Q: What does r2SCAN meta-GGA give for ZrMn3Zn9 (#12)?
A: The formation energy is -0.13 eV/atom.

Task: estimate the r2SCAN+rVV10 result for La8As3NS3 (#166).
Answer: formation energy -1.88 eV/atom